compound & space group & method & result & experiment \\
\hline
Y4NiV3O16 & C222 & r2SCAN+U & ρ 4.29 g cm⁻³; formation energy ΔE$_{cp}$ relative to the most competing phases 112 meV atom⁻¹ & - \\
CuScS2 & P3m1 & r2SCAN & ρ 3.96 g cm⁻³; formation energy ΔE$_{cp}$ relative to the most competing phases -30 meV atom⁻¹; E$_{coh}$ 4.94 eV per atom & - \\
Ni$_{11}$Ge$_3$Si$_3$ & Pmn2$_1$, No. 31 & r2SCAN & ρ 8.09 g cm⁻³; formation energy ΔE$_{cp}$ relative to the most competing phases 35 meV atom⁻¹; E$_{coh}$ 4.89 eV per atom; DOS(E$_F$) 0.51 per eV per atom & - \\
CsTa2Se4 & P-6m2 & r2SCAN & ρ 6.95 g cm⁻³; formation energy ΔE$_{cp}$ relative to the most competing phases 7 meV atom⁻¹; E$_{coh}$ 4.95 eV per atom & - \\
CeNiSb & P6$_3$/mmc, No. 194 & r2SCAN & ρ 7.72 g cm⁻³; E$_{coh}$ 4.63 eV per atom; DOS(E$_F$) 0.564 per eV per atom & - \\
WMoO6 & P21/m & r2SCAN+U+rVV10 & ρ 6.36 g cm⁻³; formation energy ΔE$_{cp}$ relative to the most competing phases 53 meV atom⁻¹ & - \\
La$_2$NbVO$_6$ & P2$_1$/c, No. 14 & r2SCAN & ρ 6.66 g cm⁻³; formation energy ΔE$_{cp}$ relative to the most competing phases 44 meV atom⁻¹; E$_{coh}$ 6.82 eV per atom & - \\
NaNi$_2$SnTe$_2$ & P$\bar{6}$m2, No. 187 & r2SCAN & ρ 6.51 g cm⁻³; E$_{coh}$ 3.47 eV per atom; DOS(E$_F$) 0.353 per eV per atom & - \\
LiCa$_7$Cu$_{16}$O$_{32}$ & P1, No. 1 & r2SCAN+U & ρ 4.95 g cm⁻³; formation energy ΔE$_{cp}$ relative to the most competing phases 34 meV atom⁻¹; DOS(E$_F$) 0.26 per eV per atom & - \\
VNiB3 & Cmcm & r2SCAN & ρ 6.02 g cm⁻³; formation energy ΔE$_{cp}$ relative to the most competing phases -3 meV atom⁻¹; E$_{coh}$ 6.15 eV per atom; DOS(E$_F$) 0.37 per eV per atom & - \\
Ca$_4$GeSi & P2$_1$/m, No. 11 & r2SCAN & ρ 2.61 g cm⁻³; formation energy ΔE$_{cp}$ relative to the most competing phases 0 meV atom⁻¹; E$_{coh}$ 3.45 eV per atom & - \\
CeFeGe$_2$ & P2$_1$/m, No. 11 & r2SCAN & ρ 7.26 g cm⁻³; formation energy ΔE$_{cp}$ relative to the most competing phases 33 meV atom⁻¹; E$_{coh}$ 4.61 eV per atom; DOS(E$_F$) 0.54 per eV per atom & - \\
WMo$_3$N$_4$ & Cmc2$_1$, No. 36 & r2SCAN & ρ 10.84 g cm⁻³; E$_{coh}$ 5.97 eV per atom; DOS(E$_F$) 0.314 per eV per atom & - \\
YZr$_4$O$_9$ & P1, No. 1 & r2SCAN+rVV10 & ρ 5.82 g cm⁻³; formation energy ΔE$_{cp}$ relative to the most competing phases 85 meV atom⁻¹; E$_{coh}$ 7.55 eV per atom & - \\
MnNiSi & P$\bar{6}$2m, No. 189 & r2SCAN & ρ 6.49 g cm⁻³; formation energy ΔE$_{cp}$ relative to the most competing phases 5 meV atom⁻¹; E$_{coh}$ 4.70 eV per atom; DOS(E$_F$) 0.24 per eV per atom & - \\
Sc$_8$InSe$_3$S$_9$ & P$\bar{3}$m1, No. 164 & r2SCAN & ρ 3.25 g cm⁻³; formation energy ΔE$_{cp}$ relative to the most competing phases 85 meV atom⁻¹; E$_{coh}$ 5.23 eV per atom; DOS(E$_F$) 0.31 per eV per atom & - \\
CaY$_7$B$_{16}$ & P6/mmm, No. 191 & r2SCAN & ρ 4.76 g cm⁻³; formation energy ΔE$_{cp}$ relative to the most competing phases 58 meV atom⁻¹; E$_{coh}$ 5.98 eV per atom; DOS(E$_F$) 0.31 per eV per atom & - \\
Hf$_3$HgB$_4$Bi & P3m1, No. 156 & r2SCAN & ρ 12.45 g cm⁻³; formation energy ΔE$_{cp}$ relative to the most competing phases 83 meV atom⁻¹; E$_{coh}$ 5.86 eV per atom; DOS(E$_F$) 0.43 per eV per atom & - \\
Mg$_3$ZnBeTe$_5$ & P1, No. 1 & r2SCAN+rVV10 & ρ 4.36 g cm⁻³; formation energy ΔE$_{cp}$ relative to the most competing phases 26 meV atom⁻¹; E$_{coh}$ 3.13 eV per atom & - \\
Sc$_2$V$_2$C$_3$ & C2/m, No. 12 & r2SCAN & ρ 4.40 g cm⁻³; formation energy ΔE$_{cp}$ relative to the most competing phases -10 meV atom⁻¹; E$_{coh}$ 6.41 eV per atom; DOS(E$_F$) 0.52 per eV per atom & - \\
Ti$_2$BC & C2/m, No. 12 & r2SCAN & ρ 4.58 g cm⁻³; formation energy ΔE$_{cp}$ relative to the most competing phases 12 meV atom⁻¹; E$_{coh}$ 6.76 eV per atom; DOS(E$_F$) 0.28 per eV per atom & - \\
Mg$_3$Cd$_5$O$_8$ & R$\bar{3}$m, No. 166 & r2SCAN & ρ 6.76 g cm⁻³; formation energy ΔE$_{cp}$ relative to the most competing phases 70 meV atom⁻¹; E$_{coh}$ 3.91 eV per atom & - \\
Sb$_2$As$_2$Te$_3$ & P$\bar{3}$m1, No. 164 & r2SCAN+rVV10 & ρ 6.06 g cm⁻³; E$_{coh}$ 2.72 eV per atom; DOS(E$_F$) 0.008 per eV per atom & - \\
Ta2B & I4/mcm & r2SCAN & ρ 15.20 g cm⁻³; formation energy ΔE$_{cp}$ relative to the most competing phases 33 meV atom⁻¹; E$_{coh}$ 7.95 eV per atom; DOS(E$_F$) 0.44 per eV per atom & density 15.21 g/cm³ (tetragonal, theoretical density) \\